First-principles data

formula; space group; system; theory; result
Al4CoNiPt2; Amm2; -; LDA (VWN); density of states within about 0.2 eV of the Fermi energy 0.450 states/eV per atom
CoMnP; P-62m; +1.5% axial strain in the [1-100] direction; LDA; "density of states within about 0.2 eV of the Fermi energy 0.755 states/eV per atom; near-E_F spin polarization -6.16 %; largest local spin magnetic moment μ_spin 2.409 μ_B"
Co3Pt2Re3; P-6m2; -; PBE; "density of states within about 0.2 eV of the Fermi energy 0.950 states/eV per atom; near-E_F spin polarization -20.49 %; largest local spin magnetic moment μ_spin 0.907 μ_B"
AlW; R-3m; -; r²SCAN; "density of states within about 0.2 eV of the Fermi energy 0.506 states/eV per atom; average Fermi velocity 6.195 10⁵ m/s"
Pb4As; I4/mmm; -; rSCAN; density of states within about 0.2 eV of the Fermi energy 0.444 states/eV per atom
VMoTe4; P-6m2; -; rev-vdW-DF2; "density of states within about 0.2 eV of the Fermi energy 0.301 states/eV per atom; near-E_F spin polarization -25.00 %; largest local spin magnetic moment μ_spin 0.858 μ_B"
CoPdSi2; P21/m; on the lattice of PtPdSi2; PBE; density of states within about 0.2 eV of the Fermi energy 0.418 states/eV per atom
Mn2P; P-62m; non-spin-polarized; WC; density of states within about 0.2 eV of the Fermi energy 1.144 states/eV per atom